DFT results

According to HSE06, a Zn_La center in double perovskite lanthanum zinc titanate has a transition level above valence band (+1/-1) of 0.60 eV and a transition level below conduction band (+1/-1) of 4.09 eV. At the r2SCAN+rVV10 level, the (001) facet of ScSbSe3 in P2_1/m (terminated by Se over Se and Sb, from the bulk band edges) shows an ionization energy of 5.39 eV. According to r2SCAN, a Ba_Hf-Ba_Hf pair in baddeleyite-type hafnia (remark: a lower state of Ba_Hf–Ba_Hf(+1) may be missing; the host may rearrange around Ba_Hf(+1); a lower state of Ba_Hf(+1) may be missing; the host may rearrange around Ba_Hf(0)) has a binding energy (positive if they attract) (Ba_Hf(0) + Ba_Hf(+1) → Ba_Hf–Ba_Hf(+1)) of 1.85 eV. At the HSE06 level, Pr on Rb's site in Rb3Pr3P4S16 in P-1 (site 2i at 0.23 0.42 0.65) (remark: further charges may be stable; 4f levels left out) shows a transition level above valence band (+2/0) of 2.03 eV and a transition level below conduction band (+2/0) of 1.24 eV.